DFT results

r2SCAN+U run on monoclinic BiMn₂O₆ [C2/m] (remark: the magnetic order is undecided) finished: net magnetic moment = 0.6 μB/atom
r2SCAN run on tetragonal UCu₄Al₈ [I4/mmm] finished: net magnetic moment = 0.0 μB/atom